Simulation summary

crystal & symmetry & system & method & remark & result \\
\hline
HfZrO$_4$ & P$\bar{1}$, No. 2 & hafnium-site strontium, ordered alloy, at the chemical-potential limit that minimizes the defect formation energy, μ_Sr = -5.72 eV and μ_Hf = -9.21 eV referenced to the elements & r²SCAN with HSE06 band edges & not checked against measurements & E$_{form}$ at the VBM (q = 0) 4.49 eV; E$_{form}$ at the VBM (q = -2) 6.75 eV; formation energy ΔE$_f$ with the Fermi level at the center of the bandgap 1.37 eV \\
tetragonal BaTiO$_3$ & - & barium-site iridium, each chemical potential set to the energy per atom of the pure element & HSE06 & the perfect host is probably unstable at 0 K; an unsure finite-size correction; a hybrid suits this metal reservoir poorly; not checked against measurements & E$_{form}$ at the VBM (q = +5) 2.30 eV \\
MgZnSe$_2$ & P$\bar{4}$m2, No. 115 & selenium-site tin, ordered alloy, at the chemical-potential limit that minimizes the defect formation energy, μ_Sn = 0 eV and μ_Se = -1.66 eV referenced to the elements & r²SCAN+rVV10 with HSE06 band edges & an unsure finite-size correction; not checked against measurements & E$_{form}$ at the VBM (q = +3) -0.12 eV \\
monoclinic HfO2 & P21/c & Re on Hf's site, in the growth that favours it most, with chemical potentials relative to the elements of 0 eV for Re and -6.48 eV for Hf & r²SCAN with HSE06 band edges & an unsure finite-size correction; not checked against measurements & E$_{form}$ at the VBM (q = -5) 25.28 eV \\
CuAu-I GaAlAs$_2$ & - & interstitial cobalt atom, atomically ordered alloy, growth limit most favourable to defect formation, cobalt chemical potential of -0.17 eV measured from the element & r²SCAN with HSE06 band edges & a lower state may be missing; the defect may not keep this charge in a larger cell; not checked against measurements & E$_{form}$ at the VBM (q = -2) 6.29 eV; E$_{form}$ at the VBM (q = -3) 8.89 eV \\
2H-MoSe$_2$ & P6$_3$/mmc, No. 194 & molybdenum-site iron, growth conditions chosen to minimise the dopant's formation energy, chemical potentials of -0.64 eV (Fe) and -1.89 eV (Mo) referenced to the elements & r²SCAN+rVV10 with HSE06 band edges & not checked against measurements & E$_{form}$ at the VBM (q = +2) 1.57 eV; E$_{form}$ at the VBM (q = +1) 1.39 eV; E$_{form}$ at the VBM (q = 0) 1.69 eV; E$_{form}$ at the VBM (q = -1) 2.52 eV; E$_{form}$ at the VBM (q = -2) 3.66 eV; E$_{form}$ at the VBM (q = -3) 5.09 eV \\
Si$_2$CN$_4$ & Aea2, No. 41 & carbon-site ruthenium, each chemical potential set to the energy per atom of the pure element & HSE06 & a hybrid suits this metal reservoir poorly; not checked against measurements & E$_{form}$ at the VBM (q = -2) 12.04 eV; E$_{form}$ at the VBM (q = -4) 22.65 eV \\
Al$_4$Sb$_3$As & P$\bar{4}$3m, No. 215 & aluminum-site niobium, ordered alloy, at the chemical-potential limit that minimizes the defect formation energy, μ_Nb = -0.81 eV and μ_Al = -0.37 eV referenced to the elements & r²SCAN+rVV10 with HSE06 band edges & the defect may not keep this charge in a larger cell; not checked against measurements & E$_{form}$ at the VBM (q = -2) 6.22 eV \\
Aurivillius-phase SrBi$_2$Ta$_2$O$_9$ & Cmc2$_1$, No. 36 & tantalum-site erbium, at chemical potentials of 0 eV (Er) and 0 eV (Ta) with respect to the elemental reference phases & r²SCAN with HSE06 band edges & the guest's 4f shell is frozen; not checked against measurements & E$_{form}$ at the VBM (q = 0) 3.74 eV; E$_{form}$ at the VBM (q = -1) 4.93 eV; E$_{form}$ at the VBM (q = -2) 5.82 eV; formation energy ΔE$_f$ with the Fermi level at the center of the bandgap 2.05 eV \\
InAl$_3$As$_4$ & P$\bar{4}$3m, No. 215 & aluminum-site calcium, atomically ordered alloy, each species in equilibrium with its pure elemental phase & HSE06 & not converged with the cell's size; not checked against measurements & E$_{form}$ at the VBM (q = 0) 1.14 eV \\
alpha-Si$_3$N$_4$ & - & silicon-site tin, 6c Wyckoff site, 4-fold coordinated by nitrogen at 1.74 Å on average, optimal growth conditions for incorporation, tin and silicon chemical potentials of 0 and -1.6 eV relative to the pure elements & r²SCAN with HSE06 band edges & not converged with the cell's size; an unsure finite-size correction; not checked against measurements & E$_{form}$ at the VBM (q = -3) 18.46 eV; E$_{form}$ at the VBM (q = -4) 24.22 eV \\
InN & - & indium-site calcium, at chemical potentials of -2.43 eV (Ca) and 0 eV (In) with respect to the elemental reference phases & r²SCAN with HSE06 band edges & an unsure finite-size correction; not checked against measurements & E$_{form}$ at the VBM (q = 0) 2.71 eV; E$_{form}$ at the VBM (q = -1) 2.92 eV; formation energy ΔE$_f$ with the Fermi level at the center of the bandgap 2.58 eV \\